First-principles data

CdHgCl2Br2 (space group Pm) by HSEsol (remark: doubtful: it includes the strain energy of another functional's geometry) -> relative energy taking the P21/m atomic ordering with 0% unlike-species pairs as zero 0.410 meV atom⁻¹
WMoO6 (space group Pm) by DFT (LDA) (remark: doubtful: it includes the strain energy of another functional's geometry) -> relative energy taking the P21/m atomic ordering with 0% unlike-species pairs as zero -1.286 meV atom⁻¹